Simulation summary

formula	system	functional	remark	result
unsupported (001) nanosheet comprising 6 cationic layers of m-ZrO2 (P21/c)	2×1 lateral cell (54 Å²), no adsorbates, 2 substitutional Al at Zr sites and 1 V_O, dopants in the subsurface cation layer	one-shot HSE06 on r²SCAN+rVV10 orbitals and geometries	not checked against measurements	solution energy E_sol with respect to α-alumina and monoclinic ZrO2 0.642 eV per Al
unsupported (111) nanosheet comprising 6 cationic layers of m-HfO2 (P21/c)	unpassivated slab, 1 Al in place of Hf and 1 interstitial H per 49 Å² in-plane cell, dopants in the second cation plane from the surface	PBEsol on r²SCAN+rVV10 geometries	not checked against measurements	Al dopant formation energy with α-Al2O3 and H2O as sources and monoclinic HfO2 as sink 0.841 eV per Al; doping-induced change in the vacuum level difference (dopant-side surface minus opposite surface) 0.00 eV
unsupported (10-10) nanosheet of 6 cation layers taken from the wurtzite polymorph of GaN (P6_3mc)	2×1, bare, 1 Al for Ga per cell (33 Å²), dopants in the topmost cation layer	r²SCAN+rVV10	not checked against measurements	solution energy (taking up wurtzite AlN and giving off wurtzite GaN) -0.069 eV per Al; doping-induced change in the vacuum level difference (dopant-side surface minus opposite surface) -0.10 eV